{"formula": "BaO6SrTaZr", "sg": "P4/nmm", "xc": "HISS+SOC", "computed band gap [eV]": 0.00}
{"formula": "Li-Zn-In compound LiZnIn2", "sg": "R-3m", "xc": "PET-MAD-S 1.6 (machine-learned potential)", "lowest optical phonon at the zone centre (negative if imaginary) [cm⁻¹]": 47.75}
{"formula": "B2 MgY", "sg": "Pm-3m", "xc": "PBEsol", "elastic constant C44 [GPa]": 39.89, "Poisson's ratio (Hill average)": 0.292, "longitudinal speed of sound in a polycrystal [km/s]": 4.480, "transverse speed of sound in a polycrystal [km/s]": 2.427, "elastic Debye temperature [K]": 270.4, "lab value": "C44 39 GPa"}
{"formula": "S4Se2Sn2V", "sg": "C2/m", "xc": "r²SCAN+rVV10", "remark": "doubtful: it includes the strain energy of another functional's geometry", "formation energy [eV per atom]": -0.59}
{"formula": "gold gallium selenide AuGaSe2", "sg": "R-3m", "xc": "r²SCAN", "shear modulus (Hill average) [GPa]": 14.86, "Young's modulus (Hill average) [GPa]": 41.37, "elastic constant C11 [GPa]": 80.95, "elastic constant C12 [GPa]": 32.90, "elastic constant C13 [GPa]": 40.04}
{"formula": "bismuth lead niobium oxide BiPb2NbO6", "sg": "Amm2", "xc": "HSE06", "computed band gap [eV]": 2.56}
{"formula": "Y2NOCl", "sg": "P3m1", "xc": "PBEsol", "lowest optical phonon at the zone centre (negative if imaginary) [cm⁻¹]": 116.1}
{"formula": "AuCl3", "sg": "P21/c", "xc": "GW (G0W0@r²SCAN)", "computed smallest direct gap [eV]": 3.275}
{"formula": "CH7N7O4", "sg": "Pc", "case": "(001) plane strained biaxially by +0.75%", "xc": "B3LYP", "computed band gap [eV]": 4.14}
{"formula": "MgCo2Sn", "sg": "P4/mmm", "xc": "HSE06", "formation energy [eV per atom]": 0.18}
{"formula": "1T-stannic selenide", "xc": "HSE06+D3", "electron effective mass [electron masses]": 0.36, "lab value": "electron mass 2.9 m_e (trigonal, density-of-states)"}
{"formula": "ordered Sn0.5Ge0.5Se0.125S0.125Te0.75", "sg": "Pm", "xc": "HSE06", "shortest distance from Sn to its first shell of neighbours [Å]": 2.701, "longest distance from Sn to its first shell of neighbours [Å]": 3.415}
{"formula": "tantalum vanadium molybdenum oxide TaV2MoO6", "sg": "R3", "xc": "PBEsol+U", "remark": "doubtful: the cells may differ in a second way, such as a distortion that only some of them made, so their differences needn't come from the stated change", "magnetic moment [μB per atom]": 0.50}
{"formula": "Bi2AlSbTe6", "sg": "Pm", "xc": "r²SCAN+rVV10", "mean distance from the Al site to its 6 nearest neighbours [Å]": 2.874}
{"formula": "Co-Fe-Pd compound Co2FePd", "sg": "P4/nmm", "xc": "PET-OMat-S (machine-learned potential)", "volume [Å³ per atom]": 12.4}
{"formula": "Ru-Ni-Al compound RuNi3Al4", "sg": "P4/mmm", "xc": "PET-OMat-S (machine-learned potential)", "shear modulus (Hill average) [GPa]": 88.87, "Young's modulus (Hill average) [GPa]": 226.6, "elastic constant C11 [GPa]": 253.3, "elastic constant C12 [GPa]": 117.6, "elastic constant C13 [GPa]": 134.0, "elastic constant C33 [GPa]": 234.2}
{"formula": "Mn-Fe compound MnFe3", "sg": "P6_3/mmc", "xc": "PBEsol+DMFT", "largest lasting moment of a d shell in the paramagnet [μB]": 0.310, "largest instantaneous moment of a d shell [μB]": 2.083, "mass enhancement of the quasiparticles": 1.512}
{"formula": "MoNbSeTe3", "sg": "P-6m2", "xc": "r²SCAN+rVV10", "volume [Å³ per atom]": 25.1}
{"formula": "zinc aluminum oxide Zn3Al2O6", "sg": "R3m", "xc": "MACE-MPA-0 (machine-learned potential)", "bulk modulus [GPa]": 165}
{"formula": "HfPt3Se5Te3", "sg": "P3m1", "xc": "HSEsol", "computed band gap [eV]": 0.00}
{"formula": "Ti-W compound Ti2W5", "sg": "C2/m", "xc": "PBEsol", "density of states within about 0.2 eV of the Fermi level [states/eV per atom]": 0.778, "shear modulus (Hill average) [GPa]": 96.54, "Young's modulus (Hill average) [GPa]": 256.3, "Poisson's ratio (Hill average)": 0.327, "longitudinal speed of sound in a polycrystal [km/s]": 4.932, "transverse speed of sound in a polycrystal [km/s]": 2.499}
{"formula": "3R-CuO2Y", "case": "(0001) plane strained biaxially by +1%", "xc": "r²SCAN", "remark": "doubtful", "hole mass (harmonic mean over directions) [m_e]": 2.890}
{"formula": "zinc dihydride", "sg": "P4_2/mnm", "xc": "MACE-MPA-0 (machine-learned potential)", "volume [Å³ per atom]": 8.9}
{"formula": "CdZn5S6", "sg": "R3", "xc": "SOGGA", "electron effective mass [electron masses]": 0.16}